{"formula": "single gas-phase pair of neutral Cs and Os atoms", "case": "lowest-energy electronic solution found, vs. two non-interacting atoms", "xc": "scalar-relativistic r2SCAN", "remark": "not checked against measurements; lacks spin-orbit coupling, which matters here", "interaction potential at an internuclear distance of 1.2 Å [eV]": 135.6, "interaction potential at an internuclear distance of 1.3 Å [eV]": 87.61, "interaction potential at an internuclear distance of 1.4 Å [eV]": 56.40, "interaction potential at an internuclear distance of 1.5 Å [eV]": 36.22, "interaction potential at an internuclear distance of 1.6 Å [eV]": 22.78, "interaction potential at an internuclear distance of 1.8 Å [eV]": 8.145}
{"formula": "Cu₂O(100) with 5.6×10¹⁴ cm⁻² bridging OH (copper native oxide model)", "case": "reaction C4H10O3P* + H2 → BuPO3H2 + H* at a full inhibitor layer of butylphosphonic acid (bound by BuPO3H2 + OH* → PC4H10O3* + H2O; 5.6 per nm²), 1.43 nm² supercell", "xc": "optB88-vdW//r2SCAN+rVV10", "remark": "r2SCAN+rVV10 missed its lab check on layers' densities and losses", "adsorbed-product state energy with respect to the isolated reactants [eV]": 0.57, "ΔEr for non-interacting reactants going to non-interacting products [eV]": 1.61, "energy of desorption of the volatile product [eV]": 1.04}
{"formula": "the gas-phase dissociative ionization e⁻ + InPhCl2 → InCl2 + Ph⁺ + 2 e⁻", "xc": "ωB97M-V//ωB97X-D3(BJ)", "remark": "not checked against measurements", "thermochemical threshold at 0 K [eV]": 11.22}
{"formula": "bare Ru(0001) vs. a-Al₂O₃ (7.2 OH/nm²)", "case": "initial uptake of bis(ethylcyclopentadienyl)ruthenium after the inhibitor (dimethylamino)trimethylsilane (100 Pa; a layer with a one-molecule gap in each cell wherever it stays), precursor pressure of 10 Pa", "xc": "transition-state theory on optB88-vdW//r2SCAN+rVV10 (no better than guessing on published processes)", "remark": "r2SCAN+rVV10 missed its lab check on sticking probabilities; first steps on ideal surfaces, not a film's selectivity; one patch of a glass that a learned potential made; the slab has a lower form; this approach missed its lab check on selectivity; uptake on Ru(0001) may be too high", "log10[uptake rate on Ru(0001) / uptake rate on Al₂O₃] at 150 °C": 25.6}
{"formula": "CsCl-type NiAl(110) / one sheet of graphene / CsCl-type NiAl(110) junction", "case": "listed from the bottom up, matched at 8:18:8 surface cells, strained by up to 1.4%, close-packed rows parallel, taking the sheet's zigzag rows", "xc": "r2SCAN+rVV10", "remark": "an idealized interface; a lower structure may exist", "interlayer spacing (between the graphene and the upper NiAl) [Å]": 3.63, "shortest C-Al distance (between the graphene and the upper NiAl) [Å]": 3.48, "shortest C-Ni distance (between the graphene and the upper NiAl) [Å]": 3.66}
{"formula": "free-standing (011) slab of polar orthorhombic (Pca21) ZrO₂ with 10 cation layers", "case": "bare slab, polar direction along c, face labels follow the polarization of the bulk-truncated structure", "xc": "LDA on r2SCAN+rVV10 geometries", "remark": "not checked against measurements", "parent bulk phase energy with the monoclinic (P21/c) bulk set to zero [meV per cation]": 40.1}
{"formula": "rutile SnO₂", "case": "Nb_Sn center, defects of charge +1 at 1×10²⁰ cm⁻³, no scattering by free electrons or holes, mean over crystal directions", "xc": "HSE06 (partly with r2SCAN force constants) + T-matrix and Boltzmann transport", "remark": "the same calculation in r2SCAN missed its lab check on dopants that give free carriers; the defect's scattering is probably a little low; the change in the bonds probably reaches beyond the atoms calculated", "lattice thermal conductivity κL at room temperature including only the force-constant perturbation of the defect [W/(m·K)]": 40.7}
{"formula": "Ti(CH₂)(CH₃) adsorbed on Si-terminated TiSi₂(111) (Strukturbericht C54)", "xc": "optB88-vdW//rev-vdW-DF2", "remark": "the same calculation in rev-vdW-DF2 missed its lab check", "formation energy E_f with respect to solid titanium and gaseous CH₄ and H₂ [eV]": 0.78}
{"formula": "Pt₅Ca", "sg": "P6/mmm", "xc": "RPBE", "remark": "not checked against measurements", "ρ₀λ product along a (constant mean free path approximation) [×10⁻¹⁶ Ω m²]": 14.5, "ρλ along the c axis at constant λ [×10⁻¹⁶ Ω m²]": 8.67, "product of bulk resistivity and electron mean free path, averaged over current directions, with constant mean free path [×10⁻¹⁶ Ω m²]": 11.9}
{"formula": "F-43m phase of SiGe with In-for-Si substitution at 6.25% of the Si positions (doping level 1.5×10²¹ cm⁻³)", "case": "non-SOC calculation, ordered alloy host at its undoped r2SCAN lattice constants, periodic neutral impurity array", "xc": "TASK on r2SCAN geometries", "remark": "the same calculation in HSE06 missed its lab check; the mass is rough, as the band is strongly mixed", "free-hole optical mass m_opt [m0]": 0.331, "bare free-carrier plasmon energy [eV]": 2.47}
{"formula": "amorphous InGaZnO₄ with a low mass density of 5.24 g cm⁻³", "case": "Ga atom (neighbours O at 1.82, 1.83, 1.88 and 1.89 Å; nearest metal Zn at 3.16 Å; 4.67 Å from the defect) at an O vacancy (charge +1; the missing O was bonded to 1 Ga and 2 Zn; nearest metals Ga at 1.8 Å, Zn at 2.0 Å, Zn at 2.2 Å, Zn at 3.0 Å and Ga at 3.6 Å)", "xc": "HSE06 on r2SCAN geometries", "remark": "a learned potential made the glass; this form is never the stable one in HSE06", "s contribution to the local spin moment in the PAW sphere [electrons]": 0.004, "p-orbital spin population in the atom's PAW sphere [electrons]": 0.005, "d-projected spin population within the atomic PAW sphere [electrons]": 0.001}
{"formula": "free-standing (101) slab of polar orthorhombic (Pca21) HfO₂ with 6 cation layers", "case": "polar along c, both faces bare", "xc": "PBEsol on r2SCAN+rVV10 geometries", "remark": "not checked against measurements; includes the effect of the field from its faces' net charge; it may have no barrier to the lower form; only metastable", "surface excess energy per unit area relative to the parent crystal, averaged over both sides [J/m^2]": 1.950, "total energy relative to the bulk m-phase (P21/c) [meV per cation]": 798.4}
{"formula": "acetic acid adsorbed on β-Si3N4(0001) with 6.0 OH and 6.0 NH per nm²", "case": "undissociated, 0.67 molecules/nm²", "xc": "RPA@PBEsol//r2SCAN+rVV10", "remark": "not checked against measurements; the surface is metastable, as it has a lower form", "adsorption energy E_ads (negative = exothermic) [eV]": -0.66}
{"formula": "a-InGaZnO (In:Ga:Zn = 2:2:1)", "case": "O atom (bonded to 3 In and 1 Zn at 2.08 to 2.47 Å), quenched, defect-free, sample ID 6", "xc": "HSE06 on r2SCAN geometries", "remark": "such values missed their lab check; a learned potential made the glass", "nuclear quadrupole coupling constant C_Q of ¹⁷O [MHz]": 4.28}
{"formula": "aqueous oxidation of the Si-H bond of Si(SiH3)3-H (a cluster model of silicon) by H2O2 with HF", "case": "one-step oxidation mechanism, with 3 additional explicit waters, etchant as a preformed complex at 1 M", "xc": "ωB97M-V/SMD//B3LYP-D4", "remark": "this method missed its lab check; probably too high, as this functional overestimates saddles with a long O-O bond", "electronic energy of the transition state relative to the separated reactants (Si-O forms, H-O forms, Si-H breaks, O-O breaks and 4 H transfers) [kJ/mol]": 124.3}
{"formula": "gas-phase dissociative electron attachment e⁻ + AcOEt → OAc + C2H5⁻", "case": "parent molecule: ethyl acetate", "xc": "CCSD(T)//ωB97X-D3(BJ)", "remark": "not checked against measurements", "thermochemical threshold at 0 K [eV]": 4.04}
{"formula": "bare α-Al2O3(0001)", "case": "surface Al atom (bonded to 3 O, and to O of the adsorbate; 0.3 Å above the adsorbate-free surface's top heavy atom) beside intact adsorbed MeOH, coverage 0.73 per nm²", "xc": "PBEsol ΔSCF on r2SCAN+rVV10 geometries", "ΔBE(Al 2p3/2) vs. the substrate peak [eV]": 0.05}
{"formula": "the transition state for diffusion of S into the Al-terminated RuAl(100) surface", "case": "1.4 S atoms/nm², between its most stable site on the surface and that up to 2.15 Å deep", "xc": "rev-vdW-DF2", "remark": "the saddle leads to a state with a displaced host atom", "lower of the two S vibrational frequencies perpendicular to the path (host atoms fixed) [cm-1]": 359, "larger of the two sulfur normal-mode frequencies transverse to the reaction path with the host immobilized [cm-1]": 413}
{"formula": "t-Hf₀.₅Zr₀.₅O₂ (101) slab in vacuum (P42/nmc, 6 cation layers)", "case": "hkl relative to a 3.6 Å × 3.6 Å × 5.2 Å cell, alternating Hf and Zr cation planes, each surface covered with 2 H₂O per 45 Å² cell", "xc": "PBEsol on r2SCAN+rVV10 geometries", "remark": "not checked against measurements", "relative energy (references: bulk monoclinic P21/c and free H₂O, 0 K) [meV per cation]": 171.9, "parent bulk phase energy with the monoclinic (P21/c) bulk set to zero [meV per cation]": 106.6}
{"formula": "gaseous Ni(NH2)2⁺", "case": "doublet, cation of: diamidonickel", "xc": "r2SCAN-D4//ωB97X-D3(BJ)", "remark": "a ground state's spin is unsure", "Eel(quartet) − Eel(doublet) [eV]": 0.11}
{"formula": "Sr-doped tetragonal (P42/nmc) Hf₀.₅Zr₀.₅O₂ with Sr on 3.12% of cation sites and compensating vacancies on 1.56% of O sites", "case": "on a (001) polar-phase template at -3% epitaxial strain, in its own energetically favored orientation, one Zr₁₆Hf₁₅SrO₆₃ quasirandom configuration", "xc": "r²SCAN", "remark": "the same calculation in r2SCAN+rVV10 missed its lab check; the tetragonal cell is distorted, and is tetragonal only on average; the atoms moved further after the cell was relaxed, which leaves some stress", "⟨ε^S⟩, static relative permittivity": 34.8, "out-of-plane static dielectric constant at fixed strain, with the fourfold axis along the film normal": 21.1, "smallest principal component of the clamped static dielectric tensor": 21.1, "median principal value of the static relative permittivity tensor, constant strain": 39.5, "highest principal static k value at fixed strain": 43.8}
{"formula": "thermal ALD Ir on Ir(211) (precursor: IrCp(CO)2, reactant: H₂O)", "case": "doses: 10 Pa for 2 s then 100 Pa for 10 s, with 5 s purges", "xc": "a mean-field microkinetic model on optB88-vdW//rev-vdW-DF2 (worse than guessing on published processes)", "remark": "this model missed its lab check; every site acts as a step edge in the model; the precursor already loosens a ligand as it lands; the model has no sink for the precursor's carbon, so any that stays limits growth; no sign that the precursor is stable", "upper temperature limit of the ALD window (scanned from 50 to 400 °C) [°C]": 400}
{"formula": "conversion of adsorbed Cu(acac)2 and adsorbed O to adsorbed Cu(CH₃C(O)CHC(CH₂)O)(acac) and adsorbed OH on Cu(111)", "case": "acac: acetylacetonate", "xc": "rev-vdW-DF2", "remark": "the barrier may be too low, as DFT didn't follow the whole path", "TS C···H distance (bond cleavage) [Å]": 1.43, "forming H-O bond distance at the TS [Å]": 1.19, "imaginary frequency of the transition state (magnitude, rigid slab) [cm-1]": 1083, "q_ads(TS), net Bader charge [e]": -1.65, "zero-point energy contribution to the forward activation barrier [eV]": -0.13}
{"formula": "water-solvated [Zn(C₆H₆O₇)(H₂O)₃] complex", "case": "octahedral, singlet, ligand bound by 1 alcohol OH and 2 carboxyl O, protonated at carboxyl O and coordinated alcohol O; ligand, in any protonation state: citrate", "xc": "B3LYP-D4/C-PCM with 12 explicit outer waters", "Zn–O(ligand carboxyl) bond distance (mean) [Å]": 2.114, "mean bond length from Zn to the ligand's alcohol OH [Å]": 2.174, "⟨r(Zn–OH2)⟩ [Å]": 2.108, "number of hydrogen bonds accepted from the solute by outer-shell water molecules": 7, "number of H-bonds accepted by the solute from the outer waters": 7}